DFT results

According to MACE-MPA-0 (machine-learned potential), a C_i (q = 0) center in NiCoFeMn (I-4m2, No. 119) (relative to the pure elements, supercell of 32 atoms) has a defect formation energy of 0.5 eV.
At the DFT (PBEsol) level, a neutral In-on-Cu antisite (site 4 of 4) in AgCu3In (P-1) (30-atom cell) shows a density of states within about 0.4 eV of the Fermi level of 0.298 states/eV per atom.
According to rVV10, ScSbS3 (P21/m, No. 11) has a shear modulus (Hill average) of 18.23 GPa, a Young's modulus (Hill average) of 47.15 GPa and a Poisson's ratio (Hill average) of 0.293.
At the MACE-MPA-0+D3(BJ) (machine-learned potential) level, a neutral Br vacancy (next to 1 Ca and 2 Hg) in Ca2HgBr6 (C2/m) (27-atom cell, from the pure elements) shows a defect formation energy of 2.3 eV.
At the DFT (PBEsol) level, a neutral Pt vacancy (site 3 of 3) in Pt5NiGe4 (Amm2) (30-atom cell) shows a density of states within about 0.4 eV of the Fermi level of 0.394 states/eV per atom.
At the DFT (PBEsol) level, W2Sc2C3(001) surface (C2/m, No. 12) (t_film = 10.3 Å) shows a work function of 4.4 eV.
According to r2SCAN meta-GGA, the (101) surface of Rb2PoCl6 (I4/m) (11.9 Å film) has an electron affinity of 3.3 eV.
At the WC level, a N_C center (site 1 of 2) in Ti4C3Bi (P63/mmc, No. 194) (16.7% N substitution) shows a density of states within about 0.4 eV of the Fermi level of 0.505 states/eV per atom.
At the r2SCAN+rVV10 level, a Ni_Mg center in magnesium metasilicate post-perovskite (Cmcm, No. 63) (1 in every 10 substituted) shows a net spin moment of the cell of 2 μB and a largest spin moment on one atom of 1.631 μB.
At the vdW-DF-cx level, Ir3Ti3SiGe2 (P-62m, No. 189) shows a density of states within about 0.4 eV of the Fermi level of 0.700 states/eV per atom.
At the HSE06 hybrid DFT level, an Al_B center (site 3 of 3) in Hf2B3 (Cmcm, No. 63) (1 in every 30 substituted) shows a density of states within about 0.4 eV of the Fermi level of 0.193 states/eV per atom.
At the HISS level, InRh2Ba(10-10) surface (P63/mmc, No. 194) (t_film = 4.0 Å) (remark: doubtful) shows a density of states within about 0.2 eV of the Fermi level of 0.685 states/eV per atom.
At the DFT-LDA level, SrCF(010) surface (C2/m, No. 12) (t_film = 6.1 Å) shows an ionization potential of 4.2 eV.
At the r2SCAN meta-GGA level, a Nb_Ti (q = 0) center (site 2 of 2) in Nb3TaTi4C8 (C2/m, No. 12) (48-atom supercell) shows a mean outward shift of the defect site's first shell of neighbours of 0.023 Å and a largest shift of a host atom of 0.027 Å.
At the HSE06 hybrid DFT level, MnNb8 (I4/mmm, No. 139) shows a density of states within about 0.4 eV of the Fermi level of 0.950 states/eV per atom.
At the WC level, Pt3RhV2(110) surface (Pmm2, No. 25) (t_film = 6.6 Å) (remark: doubtful: it includes the strain energy of another functional's geometry) shows a surface energy of 2.4 J/m².